First-principles data

1. otherwise H-saturated Ge(001)(2×1), reaction BCl2* + H* → BCl* + HCl(g) (elimination from an adsorbed fragment; the group's Cl leaves with the other site's H, and its B atom bonds to that site) at neighbouring atoms of two dimers in one row (Ge-BCl2 and Ge-H), A = 2.56 nm² per surface cell: rev-vdW-DF2//r2SCAN+rVV10 (remark: not checked against measurements; a higher saddle may lie on the way) ΔE‡ 2.33 eV, reverse barrier from the adsorbed products 0.54 eV